{"formula": "CsK3Li2Sb2", "sg": "Pm", "xc": "PET-MAD-S 1.6 (machine-learned potential)", "G_VRH [GPa]": 7.40, "Young's modulus (Voigt–Reuss–Hill average) [GPa]": 18.90, "ω_max(Γ) of the simulation cell [cm-1]": 458.3, "enthalpy of mixing ΔH_mix from the Cmcm end members K2LiSb and Cs2LiSb [meV per atom]": 6.991, "Poisson's ratio νH in the Hill approximation": 0.276, "polycrystalline longitudinal sound velocity [km s⁻¹]": 2.921}
{"formula": "Pb5SnS5Te", "sg": "Cm", "case": "neutral interstitial Pb, 36-atom supercell", "xc": "HSE12s", "calculated largest gap near EF [eV]": 0.647, "calculated E_LUMO − E_HOMO [eV]": 0.325}
{"formula": "ordered ZnSe0.4Te0.6", "sg": "Imm2", "xc": "LDA", "effective mass of electrons [mₑ]": 0.07}
{"formula": "ScAg3As2O8", "sg": "C2/m", "xc": "HSE06", "remark": "doubtful: two programs disagree under PBEsol", "average distance from As to its 4 nearest neighbors [angstrom]": 1.694}
{"formula": "Ga5Al3N6As2", "sg": "P3m1", "case": "Ge-for-As substitution (next to 4 Ga), substituted fraction x = 1/6", "xc": "r2SCAN+SOC", "DOS near EF (about ±0.4 eV) [states/eV per atom]": 0.091}
{"formula": "FeCoNi3", "sg": "R3m", "case": "(11-20) surface plane, thickness t = 6.1 Å", "xc": "GGA-PBEsol", "calculated bandgap [eV]": 0.0}
{"formula": "Zr3AlC2 MAX phase", "sg": "P63/mmc", "case": "Sn substituting for Zr (6-fold site), 1 in 18", "xc": "r²SCAN", "unit-cell parameter a [angstrom]": 3.338, "lattice constant c [angstrom]": 19.90, "mean dopant–neighbour distance over the 6 closest atoms [angstrom]": 2.411, "ΔV_atom/V_atom [%]": -0.029}
{"formula": "ScHfIrRh", "sg": "F-43m", "case": "Ru substituting for Rh, 1 in 8", "xc": "HSE06", "DOS near EF (about ±0.4 eV) [states/eV per atom]": 0.496}